Calculated properties

| Crystal | System | Method | Remark | F 1s binding energy (referenced to the vacuum level of the adsorbate-free surface, calibrated to one measured line) [eV] |
|---|---|---|---|---|
| monoclinic HfO2(-111) fluorinated to 18.3 F atoms/nm² | surface F atom (bonded to Hf; 0.5 Å below the adsorbate-free surface's top heavy atom; one of 2 alike) beside reacted SF4 (split into F3S (with no bond to the surface) and F (on Hf)), at a coverage of 0.76/nm² | PBEsol ΔSCF on r2SCAN+rVV10 geometries | its lab check passed, but had no case like this; the surface is metastable, as it has a lower form; other products may be lower | 691.14 |